Calculated properties

Within r2SCAN meta-GGA, the (110) surface of BaLa2In2O7 (P42/mnm) is found to have a surface energy of 1.15 J/m2.